Computed values

Formula; Symmetry; System; Method; Remark; Result
reaction Rh(acac)(cod)* → Rh(cod)* + acac* on Rh(111) precovered with 2.5 CH3 per nm²; -; 1.57 nm² cell, acac: acetylacetonate, cod: 1,5-cyclooctadiene; RPBE//rev-vdW-DF2; "the layer rearranges into a higher form than its reference, and a lower one may exist; the search may have missed a lower arrangement of the layer; DFT didn't follow the whole path; the reactant is unbound in this method, so this means little"; ETS − EIS, with the adsorbed reactant as initial state 0.46 eV
silicon; -; Te_Si–S_Si pair, M_tot = 0 μ_B at q = +2, M_tot = 1 μ_B at q = +1; DFT-HSE06; such values missed their lab check; "FWHM at 0 K of the luminescence from electron capture by a centre of charge +2 0.06 eV; full width at half maximum of the emission band at 0 K for hole capture at charge +1 0.07 eV"
a-SiO₂ terminated by OH at an areal density of 4.1 nm⁻²; -; "band of the Si-O stretch of OH bonded to Si (mixed with the motion of the slab's own bonds; the lower in wavenumber of 2 such; 2 modes per cell) at the reacting site after the step O-H* + O-HfBr3* → (O)2HfBr2* + HBr (earlier: HfBr4 binds at O-H and loses Br as HBr), 1.5 nm² surface cell"; DFT-PBEsol; "one small patch, and a learned potential made the glass; the product may have lower forms"; mean internuclear distance r of the bonds taking part in the stretch 1.627 Å
TiN(111) with a complete O monolayer at the would-be N positions and 1/3 ML of H bound to O; -; "surface O atom (bonded to 3 Ti, and to C of the adsorbate; 0.1 Å above the adsorbate-free surface's top heavy atom) beside intact adsorbed CF2, surface concentration Γ = 1.08 nm⁻²"; RPBE ΔSCF on r2SCAN+rVV10 geometries; "its lab check passed, but had no case like this; an idealized termination; at best metastable, as a reacted form is lower"; O 1s BE (vs. EF, one-point calibration to experiment) 532.30 eV
interstitially incorporated Mn in amorphous Si₂N₂O; -; charge state +2, averaged over the lowest-energy site in each cell; DFT-r2SCAN; "this method missed its lab check; a learned potential made the glass; the guest binds to a flaw of the glass in some cells"; shortest Mn–X distance (X = any atom) 1.97 Å
InP; F-43m; ordered alloy with Si on 1 of 8 P sites, neutral In8P7Si cell of symmetry F-43m, in shear on (111) along [11-2], other stresses relaxed; DFT-r2SCAN; "not checked against measurements; earlier instabilities weren't tested"; "τ_ideal (true shear stress, first peak) 4.45 GPa; engineering shear strain γm corresponding to the stress maximum 38.5 %; Δτ_ideal/τ_ideal(pure host) -6.4 %"
a-InGaZnO₄ terminated by OH at an areal density of 6.9 nm⁻²; -; band of the O-H stretch of OH bonded to two Zn (one mode per cell) at the reacting site before the step O-H* + O-ZnEt* → (O)2Zn* + C2H6 (earlier: ZnEt2 binds at O-H and loses Et as C2H6), 1.2 nm² surface cell; rev-vdW-DF2; "not checked against measurements; one small patch, and a learned potential made the glass"; IR intensity per cell with the field normal to the surface 13 km/mol
SiI₂N(CH₃)₂* fragmentation step giving N(CH₃)₂* + SiI₂* on a Ti₅Si₃(0001) slab with an Si/Ti mixed termination; -; -; harmonic transition-state theory on RPBE//rev-vdW-DF2; the program warned about an electronic state; "log10(kf/s⁻¹) at 200 °C 1.5; log10(kf/s⁻¹) at 300 °C 3.7; log10(kf/s⁻¹) at 400 °C 5.2; log10 of the site-normalized backward rate constant in s⁻¹ at unit coverages, 300 °C 2.6"